Calculated properties

orthorhombic La₂Pd₄Sn₃Ge (lanthanum palladium tin germanide) [C222] / BEEF-vdW / density of states within about 0.4 eV of the Fermi level: 0.598 states/eV per atom
rhombohedral YPd₄Al₃ intermetallic [R3̄m], point defect Ge_Al (7-fold site), substituted fraction x = 1/12 / r2SCAN / density of states within about 0.4 eV of the Fermi level: 0.386 states/eV per atom
cubic MgRuNiAl intermetallic [F4̄3m], point defect Mg_Ni[0], periodic cell with 32 atoms / HSEsol / density of states within about 0.4 eV of the Fermi level: 0.254 states/eV per atom
tetragonal Co₂NiAg intermetallic [P4/mmm], point defect Pd_Ni, substituted fraction x = 1/8 / PBEsol / density of states within about 0.4 eV of the Fermi level: 1.316 states/eV per atom / spin polarisation near the Fermi level: -76.99 % / net spin moment of the cell: 31.93 μB / largest spin moment on one atom: 1.782 μB